First-principles data

PET-OMAD-S+D3(BJ) (machine-learned potential) run on Ag2LaKI6 in No. 146 finished: energy of formation = -1.1 eV/atom
HSE06 run on CuSc2Mg in No. 123 finished: energy of formation = -0.2 eV/atom
MS2 run on GaAl2Zr in No. 139 (remark: doubtful: it includes the strain energy of another functional's geometry) finished: energy of formation = -0.5 eV/atom
PBEsol run on YCsTe2 in No. 194 finished: energy of formation = -1.4 eV/atom
TM run on CuZrHf in No. 107 (remark: doubtful: it includes the strain energy of another functional's geometry) finished: energy of formation = -0.1 eV/atom
PET-MAD-S 1.6 (machine-learned potential) run on Ga3B2NP4 in No. 160 finished: energy of formation = -0.3 eV/atom
HSE06 run on FrRbTiCl6 in F-43m finished: energy of formation = -2.0 eV/atom
r²SCAN run on Si7C5 in No. 157 finished: energy of formation = -0.1 eV/atom
HSE06 run on W2TiCN2 in No. 38 (remark: doubtful: it includes the strain energy of another functional's geometry) finished: energy of formation = -0.6 eV/atom
r²SCAN+SOC run on Pd3VTi2Ge3 in No. 38 (remark: not the ground state; doubtful) finished: energy of formation = -0.6 eV/atom
r²SCAN run on Zn6S3Se2Te in No. 156 finished: energy of formation = -0.8 eV/atom
optB88-vdW run on Zr2HfC2 in No. 166 (remark: doubtful: it includes the strain energy of another functional's geometry) finished: energy of formation = -0.9 eV/atom
rMS-RPBEl run on FeMnNb in No. 74 finished: energy of formation = 0.0 eV/atom
r²SCAN+D4 run on InAlZnO4 in No. 74 finished: energy of formation = -2.3 eV/atom
LDA run on AlAuScLi in No. 216 finished: energy of formation = -0.7 eV/atom
SCAN run on AlGaNiZn in No. 99 finished: energy of formation = -0.2 eV/atom
r²SCAN run on FeYSr2O6 in No. 225 (remark: not the ground state) finished: energy of formation = -2.7 eV/atom
AM05 run on Ti2HfSi6 in No. 21 finished: energy of formation = -0.7 eV/atom
HSE06 run on purple gold (AuAl2) finished: energy of formation = -0.5 eV/atom; vs observed: formation enthalpy = -30.2 kcal/mol (298 K)
optPBE-vdW run on Al3Sb2As in No. 8 (remark: doubtful: it includes the strain energy of another functional's geometry) finished: energy of formation = -0.3 eV/atom
LDA run on Ge3Si7 in R3m (remark: doubtful: it includes the strain energy of another functional's geometry) finished: energy of formation = 0.0 eV/atom
PET-OMAD-S (machine-learned potential) run on InAlPAs in Pmm2 finished: energy of formation = -0.3 eV/atom
r²SCAN+SOC run on AuNbZr2 in No. 123 finished: energy of formation = -0.3 eV/atom
MS1 run on Hg3Te2Cl2 in No. 199 finished: energy of formation = -0.5 eV/atom
PBEsol+D3(BJ) run on Ga3InAs4 in No. 160 (remark: doubtful: it includes the strain energy of another functional's geometry) finished: energy of formation = -0.2 eV/atom
PET-MAD-S 1.6 (machine-learned potential) run on SnZnTi2 in No. 123 finished: energy of formation = -0.3 eV/atom
AM05 run on Zn5GaSn in P4/mmm finished: energy of formation = 0.1 eV/atom
LDA run on Al2TeSe4 in No. 87 finished: energy of formation = -0.6 eV/atom
PBEsol run on GaZn2Ir4Mg in No. 123 finished: energy of formation = -0.3 eV/atom
PBEsol run on Sn2PtPdS8 in No. 2 (remark: doubtful: it includes the strain energy of another functional's geometry) finished: energy of formation = -0.4 eV/atom
optPBE-vdW run on Ga6NP2As3 in No. 156 finished: energy of formation = -0.2 eV/atom
r²SCAN run on PbHg2ZnTe4 in R3m finished: energy of formation = -0.3 eV/atom